At the r2SCAN level, Co2GePY in I4mm shows a normalized volume derivative of the magnetic moment, (V/M)(dM/dV) of 1.40 and a bulk modulus B of 142 GPa.

According to r2SCAN+rVV10 shifted to the HSE06 gap, Fr3PaSe4 in Cmmm has a calculated offset of the absorption onset above the band gap of 0.45 eV, a direct optical absorption onset E_onset at 10 μm⁻¹ of 2.85 eV, an absorption coefficient at 589 nm from direct transitions of 0.00 per μm and a η_max of an ideal 0.5 μm thick solar cell (direct transitions only) of 10.8 %.

According to r2SCAN+rVV10, Be(BH4)2 in C2/c has a B quadrupolar coupling magnitude of 0.984 MHz and a highest nuclear quadrupole resonance frequency of boron of 0.540 MHz.

At the r2SCAN level, Al3La2Pt in P6_3/mmc shows an intensity reflection coefficient at 450 nm of 58 %, an intensity reflection coefficient at 550 nm of 59 %, an intensity reflection coefficient at 633 nm of 56 % and an intensity reflection coefficient at 650 nm of 56 %.

At the r2SCAN level, Y2Co3Si5 in C2/c shows a maximum sphere-projected spin moment of 0.64 Bohr magnetons.

At the r2SCAN+rVV10 level, Na5P3O10·6H2O in P-1 shows an E(VB) − E(VB−1) of 0.00 eV.

According to r2SCAN, YRhAgIn in F-43m has a CIELAB lightness L* of 74, a redness (a*) of 3, a colour coordinate b* of 5 and a chroma (C*ab) of 6.

According to r2SCAN + SOC, BaYBr5 in C2/c has a valence-band spin splitting of 0.00 meV, an α (VB spin splitting) of 0.00 eV Å, a conduction band spin-splitting energy of 0.00 meV and a conduction-band spin-splitting coefficient α of 0.00 eV Å.

According to r2SCAN, Ag2SiF6 (silver hexafluorosilicate) in C2/m has a ratio of bulk modulus to shear modulus of 4.43, a vl of 2.57 km s⁻¹, a shear sound velocity of 1.07 km s⁻¹, a vm of 1.21 km s⁻¹, a Debye temperature of 153 K and a minimum lattice thermal conductivity of 0.47 W/mK.

According to r2SCAN, Al4Ca2Pd3Zn in P-4m2 has a C11 of 114 GPa, a C12 of 58.2 GPa, a C13 of 83.3 GPa, a C33 of 109 GPa, a C44 of 21.7 GPa and a C66 of 20.0 GPa.

At the r2SCAN+U+rVV10 level, Cl2CrO2Sc in Pmm2 shows a mean Bader effective charge QB of Sc of 2.06 e, a mean Bader effective charge QB of Cr of 1.80 e, a mean Bader effective charge QB of O of -1.30 e and a mean Bader effective charge QB of Cl of -0.63 e.

At the r2SCAN level, O4Pb2Ti in Pnma shows a mean Bader effective charge QB of Pb of 1.41 e, a mean Bader effective charge QB of Ti of 2.16 e and a mean Bader effective charge QB of O of -1.25 e.